EuGe2-type calcium disilicide
functional: LDA (VWN)
DOS within ~0.2 eV of EF: 0.198 states/eV per atom
mean magnitude of the group velocity on the Fermi surface: 6.397 10⁵ m/s

ordered Cd0.5Zn0.5 [P-6m2]
functional: revPBE
DOS within ~0.2 eV of EF: 0.305 states/eV per atom
mean magnitude of the group velocity on the Fermi surface: 12.06 10⁵ m/s

Ru, (0001) film, about 8 Å thick
functional: PBEsol
DOS within ~0.2 eV of EF: 1.194 states/eV per atom

MoNi, film with its surfaces parallel to the (101) planes, about 11 Å thick ({111} on the underlying cubic axes)
functional: PBE
DOS within ~0.2 eV of EF: 1.002 states/eV per atom

ZrPtSi2 (0 1 0) [Pmc21], 13.9 Å film
functional: PBEsol
DOS within ~0.2 eV of EF: 0.668 states/eV per atom

Ca2MgPdZn [Imm2], (100) surface, 8.7 Å film
functional: PBEsol
DOS within ~0.2 eV of EF: 0.648 states/eV per atom

ScAg2 (1 0 0) [I4/mmm], 7.1 Å film
functional: PBE
DOS within ~0.2 eV of EF: 0.830 states/eV per atom

HfTa2C3 [I4/mmm], (110) surface, 6.7 Å film
functional: PBEsol
DOS within ~0.2 eV of EF: 0.217 states/eV per atom

PtNiGe2 [Pmn21]
functional: r2SCAN
DOS within ~0.2 eV of EF: 0.292 states/eV per atom

RuIrCo3 [I4mm]
functional: PBE
DOS within ~0.2 eV of EF: 1.241 states/eV per atom
spin polarisation near the Fermi level: -25.48 %
maximum site-projected spin moment: 1.697 Bohr magnetons

CaPd2As2 (1 0 0) [I4/mmm], 8.6 Å film
functional: PBEsol
DOS within ~0.2 eV of EF: 0.437 states/eV per atom

TiPdSi2 [Pmn21], (100) surface, 3.9 Å film
functional: PBEsol
DOS within ~0.2 eV of EF: 0.681 states/eV per atom

NaBi, film with its surfaces parallel to the (110) planes, about 12 Å thick ({100} on the underlying cubic axes), with Cd for the outermost Na
functional: PW91
remark: doubtful
DOS within ~0.2 eV of EF: 0.362 states/eV per atom

LiAg, film with its surfaces parallel to the (110) planes, about 13 Å thick, with Zr for the outermost Li
functional: r2SCAN
remark: doubtful
DOS within ~0.2 eV of EF: 0.564 states/eV per atom

AuAg (11-20) [P-6m2], 10.2 Å film
functional: PBE
remark: doubtful
DOS within ~0.2 eV of EF: 0.333 states/eV per atom

Co2PdNi (1 1 0) [Pmmm], 8.3 Å film
functional: PBE
DOS within ~0.2 eV of EF: 1.190 states/eV per atom
spin polarisation near the Fermi level: -77.00 %
maximum site-projected spin moment: 1.866 Bohr magnetons